DFT results

hexagonal MoAl<sub>5</sub> (P6<sub>3</sub>22), In substituting for Al (site 2 of 3), 1-in-30 replacement by GGA-PBEsol → ΔE<sub>sub</sub> 1.04 eV
tetragonal AgGa<sub>2</sub>AsSe<sub>2</sub> (I-4m2), (100) slab, film thickness 10.0 Å by WC (remark: doubtful: it includes the strain energy of another functional's geometry) → surface energy per unit area 0.51 J/m²
tetragonal ZnGa<sub>3</sub>Al<sub>12</sub> (P4/mmm), neutral Al-on-Ga antisite defect (site 1 of 2), 32-atom simulation cell by optPBE-vdW → density of states N(E) averaged over approximately E<sub>F</sub> ± 0.4 eV 0.410 states/eV per atom
Pd<sub>2</sub>Se<sub>3</sub>, neutral vacancy on the Pd sublattice in a sheet, palladium-rich, 20 atoms/cell by GGA-PBEsol → E<sub>form</sub> 1.89 eV
monoclinic Ag<sub>3</sub>SbTe<sub>4</sub> (C2/m), neutral vacancy on the Te sublattice (next to 5 Ag and 1 Sb), 24-site supercell, all Δμ = 0 relative to the elemental phases by r²SCAN → E<sub>form</sub> 0.88 eV
barium silver bismuth sulfide (BaAgBiS₃) (P2₁/m), (100) surface, 8.2 Å slab by optB88-vdW → ionization potential 5.04 eV
tetragonal SrNiGa<sub>3</sub> (I4mm) by r2SCAN+rVV10 → density of states N(E) averaged over approximately E<sub>F</sub> ± 0.4 eV 0.475 states/eV per atom
rhombohedral Mn<sub>2</sub>Pd<sub>4</sub>SnSb (R-3m), Cr substituting for Mn, 1-in-8 replacement by r²SCAN → a-axis lattice constant 4.533 Å, c lattice constant 22.21 Å, mean dopant–neighbour distance over the 8 closest atoms 2.827 Å, change in average atomic volume -0.041 %